Simulation summary

r2SCAN meta-GGA gives FeRh2Cd [Fm-3m] a formation energy per atom of -0.14 eV per atom.
r²SCAN+rVV10 predicts that orthorhombic InCuTeS [I212121] (remark: the crystal is unstable) has a negative of the reaction energy for O2 uptake of 5.28 eV per molecule.
r2SCAN meta-GGA predicts that orthorhombic Ti4BN2 [Cmcm] has a magnetic moment per atom of 0.00 μB/atom.
r2SCAN meta-GGA predicts that a (1 3 1)-oriented surface of orthorhombic Ni2Nb3Ta [Fmm2] (no spin) has a γ_surf of 2.54 J/m^2.
HSE06 hybrid DFT gives YAgTe2 [P-421m] a theoretical min. direct gap of 1.50 eV.
the RPA on formation and cohesion (on r²SCAN's orbitals) gives NiSi2 [Fm-3m] a RPA cohesive energy of 4.62 eV per atom and a formation energy E_f at the RPA level of -0.226 eV per atom. Measurements on it find a formation enthalpy of -92.9 kJ/mol, or -0.321 eV/atom (298 K).
r2SCAN meta-GGA predicts that orthorhombic Zn3HgTe4 [Pmn21] has a formation energy per atom of -0.47 eV per atom.
HSE06 hybrid DFT predicts that rhombohedral Al7GaO12 [R-3] has a theoretical E_gap of 7.41 eV.
r²SCAN+DMFT at 600 K gives rock-salt TaN (double counting: following, bands: r2scan, kelvin: 600) a share of the density of states projected onto magnetic ions at the poorer gap edge in dynamical mean-field theory (0 if there is no gap or a wide band sets it) of 0.00 %.
r²SCAN+rVV10 gives orthorhombic Sr3As4 [Fdd2] a formation energy per atom of -1.16 eV per atom.
r²SCAN+U gives perovskite VHoO3 a theoretical density of 7.91 g/cm^3.
r2SCAN meta-GGA predicts that a (10-13)-oriented surface of hexagonal SnZnCa [P63/mmc] has a γ_surf of 0.85 J/m^2.